According to r2SCAN meta-GGA, HfNi4Cu (No. 216) has an average volume per atom of 12.2 Å^3/atom.
According to DFT (PBEsol), LaIrGe3 (No. 107) has an average volume per atom of 19.6 Å^3/atom.